Calculated properties

Task: estimate the PBEsol result for Ru on the Fe site (RuFe) (6-fold site) in Fe3O4 (space group I41/amd) (1 out of 12).
Answer: density of electronic states g(E) within roughly 0.4 eV on either side of the Fermi level 0.952 states/eV per atom, degree of spin polarisation around EF -33.93 %, total magnetic moment per cell 45.77 Bohr magnetons and maximum spin magnetic moment on a single atom 3.683 Bohr magnetons